* a-B15.5Ca15.5Al12.1O56.9: r2SCAN+rVV10 (remark: a learned potential made the glass) density 2.731 g/cm³, Young's modulus 75.6 GPa, mean coordination of the cations 4.65, mean bond length 2.002 Å, formation energy -3.07 eV/atom
* amorphous Hf91La9 oxynitride with 50% N: r²SCAN (remark: a learned potential made the glass) static dielectric constant 26.6
* a-Si29.1Ca9.2O50.6N11.1: r2SCAN+rVV10 (remark: a learned potential made the glass) density 2.698 g/cm³, Young's modulus 84.5 GPa, mean coordination of the cations 4.49, mean bond length 1.901 Å, formation energy -2.70 eV/atom
* a-Ti28.6Si3.4Ba2O66: r2SCAN with HSE06's shift (remark: a learned potential made the glass) calculated Tauc gap 4.09 eV, refractive index at 633 nm 2.253
* amorphous Si83Al17 oxynitride with 46% N: r²SCAN (remark: a learned potential made the glass) static dielectric constant 6.36
* a-Si24.5Mg9.4P2.2O63.9: r2SCAN with HSE06's shift (remark: a learned potential made the glass) calculated Tauc gap 6.61 eV, refractive index at 633 nm 1.529
* a-La25.3Sr18.3O56.3: r2SCAN with HSE06's shift (remark: a learned potential made the glass) calculated Tauc gap 4.37 eV, refractive index at 633 nm 1.981
* a-Hf16.3Zr10.7Y7.6O65.4: r2SCAN+rVV10 (remark: a learned potential made the glass) density 7.365 g/cm³, Young's modulus 141 GPa, mean coordination of the cations 6.54, mean bond length 2.164 Å, formation energy -3.75 eV/atom